DFT results

Within r2SCAN meta-GGA, Ga3Pd12W (#123) is found to have an electric field gradient Vzz at W of 4.74 ×10²¹ V/m² and an EFG asymmetry parameter η at the W site of 0.00.
Au4GaBi (C2/m) was studied in r2SCAN meta-GGA, where its electric field gradient Vzz at Ga equals -6.41 ×10²¹ V/m², its EFG asymmetry parameter η at the Ga site equals 0.01, its magnitude of e²qQ/h at the Ga site equals 26.5 MHz, its highest Ga NQR frequency equals 13.2 MHz, its electric field gradient Vzz at Bi equals -19.9 ×10²¹ V/m² and its EFG asymmetry parameter η at the Bi site equals 0.49.
BiCe3K4Se8 (#166) was studied in r2SCAN+rVV10, where its electric field gradient Vzz at Bi equals -6.37 ×10²¹ V/m², its EFG asymmetry parameter η at the Bi site equals 0.00, its magnitude of e²qQ/h at the Bi site equals 65.0 MHz and its highest Bi NQR frequency equals 10.8 MHz.
Within r2SCAN+rVV10, KIn2AcI6 (R3) is found to have an electric field gradient Vzz at K of 0.79 ×10²¹ V/m², an EFG asymmetry parameter η at the K site of 0.00, a magnitude of e²qQ/h at the K site of 1.15 MHz, a highest K NQR frequency of 0.573 MHz, an electric field gradient Vzz at Ac of 1.55 ×10²¹ V/m² and an EFG asymmetry parameter η at the Ac site of 0.00.
Within r2SCAN+rVV10, Rb2PdI2Br4 (I4/mmm) is found to have an electric field gradient Vzz at Rb of 1.37 ×10²¹ V/m², an EFG asymmetry parameter η at the Rb site of 0.00, a magnitude of e²qQ/h at the Rb site of 4.42 MHz, a highest Rb NQR frequency of 2.21 MHz, an electric field gradient Vzz at I of 118 ×10²¹ V/m² and an EFG asymmetry parameter η at the I site of 0.00.
Na2TeBr6 (#148) was studied in r2SCAN+rVV10, where its electric field gradient Vzz at Na equals 0.16 ×10²¹ V/m², its EFG asymmetry parameter η at the Na site equals 0.00, its magnitude of e²qQ/h at the Na site equals 0.403 MHz, its highest Na NQR frequency equals 0.202 MHz, its electric field gradient Vzz at Te equals 0.193 ×10²¹ V/m² and its EFG asymmetry parameter η at the Te site equals 0.00.
Sr2GeO4 (#40) was studied in r2SCAN meta-GGA, where its electric field gradient Vzz at Ge equals 1.40 ×10²¹ V/m², its EFG asymmetry parameter η at the Ge site equals 0.97, its magnitude of e²qQ/h at the Ge site equals 6.66 MHz and its highest Ge NQR frequency equals 1.02 MHz.
NbLi3O4 (#12) was studied in r2SCAN meta-GGA, where its electric field gradient Vzz at Nb equals -18.1 ×10²¹ V/m², its EFG asymmetry parameter η at the Nb site equals 0.39, its magnitude of e²qQ/h at the Nb site equals 140 MHz and its highest Nb NQR frequency equals 23.0 MHz.
Al4Pd3Fe (#123) was studied in r2SCAN meta-GGA, where its electric field gradient Vzz at Fe equals 2.43 ×10²¹ V/m² and its EFG asymmetry parameter η at the Fe site equals 0.00.
Within r2SCAN+U, NpAg2Cs3Br9 (#164) is found to have an electric field gradient Vzz at Ag of 2.67 ×10²¹ V/m² and an EFG asymmetry parameter η at the Ag site of 0.03.
Zn3Ni4Nb2 (#164) was studied in r2SCAN meta-GGA, where its electric field gradient Vzz at Nb equals 1.96 ×10²¹ V/m², its EFG asymmetry parameter η at the Nb site equals 0.00, its magnitude of e²qQ/h at the Nb site equals 15.2 MHz and its highest Nb NQR frequency equals 2.53 MHz.
TaCo2Ru (P4/mmm) was studied in r2SCAN meta-GGA, where its electric field gradient Vzz at Ta equals 3.76 ×10²¹ V/m², its EFG asymmetry parameter η at the Ta site equals 0.00, its magnitude of e²qQ/h at the Ta site equals 288 MHz, its highest Ta NQR frequency equals 61.8 MHz, its electric field gradient Vzz at Co equals 1.65 ×10²¹ V/m² and its EFG asymmetry parameter η at the Co site equals 0.30.
Zn3Ti2Zr3 (#71) was studied in r2SCAN meta-GGA, where its electric field gradient Vzz at Ti equals 1.22 ×10²¹ V/m², its EFG asymmetry parameter η at the Ti site equals 0.40, its magnitude of e²qQ/h at the Ti site equals 7.30 MHz and its highest Ti NQR frequency equals 1.54 MHz.
Mg2SrGeSi (#107) was studied in r2SCAN meta-GGA, where its electric field gradient Vzz at Si equals 3.86 ×10²¹ V/m² and its EFG asymmetry parameter η at the Si site equals 0.00.
Ga9Pd4Sc11 (#65) was studied in r2SCAN meta-GGA, where its electric field gradient Vzz at Pd equals 12.1 ×10²¹ V/m², its EFG asymmetry parameter η at the Pd site equals 0.62, its magnitude of e²qQ/h at the Pd site equals 193 MHz and its highest Pd NQR frequency equals 54.3 MHz.
Within r2SCAN meta-GGA, AcLaH6 (#166) is found to have an electric field gradient Vzz at La of -0.45 ×10²¹ V/m², an EFG asymmetry parameter η at the La site of 0.00, a magnitude of e²qQ/h at the La site of 2.23 MHz, a highest La NQR frequency of 0.478 MHz, an electric field gradient Vzz at Ac of -1.23 ×10²¹ V/m² and an EFG asymmetry parameter η at the Ac site of 0.00.
Al6RhMg2 (#164) was studied in r2SCAN meta-GGA, where its electric field gradient Vzz at Mg equals 0.99 ×10²¹ V/m², its EFG asymmetry parameter η at the Mg site equals 0.00, its magnitude of e²qQ/h at the Mg site equals 4.74 MHz, its highest Mg NQR frequency equals 1.42 MHz, its electric field gradient Vzz at Rh equals -4.15 ×10²¹ V/m² and its EFG asymmetry parameter η at the Rh site equals 0.00.
Within r2SCAN meta-GGA, Ga3MoTi5 (#193) is found to have an electric field gradient Vzz at Mo of -6.45 ×10²¹ V/m², an EFG asymmetry parameter η at the Mo site of 0.00, a magnitude of e²qQ/h at the Mo site of 3.43 MHz, a highest Mo NQR frequency of 1.03 MHz, an electric field gradient Vzz at Ga of -2.16 ×10²¹ V/m² and an EFG asymmetry parameter η at the Ga site of 0.78.
Within r2SCAN+rVV10, Ag3P2S8 (#164) is found to have an electric field gradient Vzz at Ag of -0.70 ×10²¹ V/m², an EFG asymmetry parameter η at the Ag site of 0.35, an electric field gradient Vzz at P of -2.53 ×10²¹ V/m² and an EFG asymmetry parameter η at the P site of 0.00.
Within r2SCAN meta-GGA, AuPtBaAs2 (#129) is found to have an electric field gradient Vzz at Ba of -0.71 ×10²¹ V/m², an EFG asymmetry parameter η at the Ba site of 0.00, a magnitude of e²qQ/h at the Ba site of 4.04 MHz and a highest Ba NQR frequency of 2.02 MHz.
Within r2SCAN meta-GGA, Cr2C (#60) is found to have an electric field gradient Vzz at Cr of -3.58 ×10²¹ V/m², an EFG asymmetry parameter η at the Cr site of 0.82, a magnitude of e²qQ/h at the Cr site of 13.0 MHz, a highest Cr NQR frequency of 7.19 MHz, an electric field gradient Vzz at C of 0.22 ×10²¹ V/m² and an EFG asymmetry parameter η at the C site of 0.88.
La2Fe2I (P63/mmc) was studied in r2SCAN+rVV10, where its electric field gradient Vzz at La equals 2.62 ×10²¹ V/m², its EFG asymmetry parameter η at the La site equals 0.88, its magnitude of e²qQ/h at the La site equals 13.1 MHz, its highest La NQR frequency equals 2.57 MHz, its electric field gradient Vzz at Fe equals -4.55 ×10²¹ V/m² and its EFG asymmetry parameter η at the Fe site equals 0.49.
Within r2SCAN meta-GGA, MnHfSi (#129) is found to have an electric field gradient Vzz at Hf of -10.2 ×10²¹ V/m², an EFG asymmetry parameter η at the Hf site of 0.00, a magnitude of e²qQ/h at the Hf site of 832 MHz, a highest Hf NQR frequency of 178 MHz, an electric field gradient Vzz at Mn of 0.82 ×10²¹ V/m² and an EFG asymmetry parameter η at the Mn site of 0.00.
Within r2SCAN+rVV10, AuRbI2Br (#12) is found to have an electric field gradient Vzz at Rb of -1.78 ×10²¹ V/m², an EFG asymmetry parameter η at the Rb site of 0.25, a magnitude of e²qQ/h at the Rb site of 5.74 MHz, a highest Rb NQR frequency of 2.90 MHz, an electric field gradient Vzz at I of 82.1 ×10²¹ V/m² and an EFG asymmetry parameter η at the I site of 0.05.
Ca2N2F (C2/c) was studied in r2SCAN meta-GGA, where its electric field gradient Vzz at Ca equals 2.42 ×10²¹ V/m², its EFG asymmetry parameter η at the Ca site equals 0.92, its magnitude of e²qQ/h at the Ca site equals 2.39 MHz, its highest Ca NQR frequency equals 0.466 MHz, its electric field gradient Vzz at N equals -5.52 ×10²¹ V/m² and its EFG asymmetry parameter η at the N site equals 0.23.
Within r2SCAN meta-GGA, YGaTeO6 (P-31c) is found to have an electric field gradient Vzz at Y of -3.58 ×10²¹ V/m², an EFG asymmetry parameter η at the Y site of 0.00, an electric field gradient Vzz at Ga of 1.86 ×10²¹ V/m², an EFG asymmetry parameter η at the Ga site of 0.00, a magnitude of e²qQ/h at the Ga site of 7.69 MHz and a highest Ga NQR frequency of 3.84 MHz.
AlTlRb2As2 (#72) was studied in r2SCAN+rVV10, where its electric field gradient Vzz at Rb equals -3.24 ×10²¹ V/m², its EFG asymmetry parameter η at the Rb site equals 0.69, its magnitude of e²qQ/h at the Rb site equals 10.5 MHz, its highest Rb NQR frequency equals 5.63 MHz, its electric field gradient Vzz at Tl equals 11.6 ×10²¹ V/m² and its EFG asymmetry parameter η at the Tl site equals 0.03.
Within r2SCAN+rVV10, AlCa3P3 (#2) is found to have an electric field gradient Vzz at Al of -1.81 ×10²¹ V/m², an EFG asymmetry parameter η at the Al site of 0.75, a magnitude of e²qQ/h at the Al site of 6.42 MHz and a highest Al NQR frequency of 1.77 MHz.
InFe3Sr4O12 (#229) was studied in r2SCAN+U, where its electric field gradient Vzz at Sr equals 2.11 ×10²¹ V/m², its EFG asymmetry parameter η at the Sr site equals 0.00, its magnitude of e²qQ/h at the Sr site equals 15.6 MHz, its highest Sr NQR frequency equals 2.60 MHz, its electric field gradient Vzz at Fe equals -5.47 ×10²¹ V/m² and its EFG asymmetry parameter η at the Fe site equals 0.00.
RhV12Si3 (#47) was studied in r2SCAN meta-GGA, where its electric field gradient Vzz at Rh equals -2.68 ×10²¹ V/m² and its EFG asymmetry parameter η at the Rh site equals 0.27.
Within r2SCAN+rVV10, KLaGeS4 (P21) is found to have an electric field gradient Vzz at K of 0.81 ×10²¹ V/m², an EFG asymmetry parameter η at the K site of 0.31, a magnitude of e²qQ/h at the K site of 1.19 MHz, a highest K NQR frequency of 0.603 MHz, an electric field gradient Vzz at La of -7.47 ×10²¹ V/m² and an EFG asymmetry parameter η at the La site of 0.67.
Within r2SCAN+rVV10, GaRbTe2 (#140) is found to have an electric field gradient Vzz at Rb of 5.24 ×10²¹ V/m², an EFG asymmetry parameter η at the Rb site of 0.00, a magnitude of e²qQ/h at the Rb site of 16.9 MHz, a highest Rb NQR frequency of 8.45 MHz, an electric field gradient Vzz at Ga of -1.57 ×10²¹ V/m² and an EFG asymmetry parameter η at the Ga site of 0.00.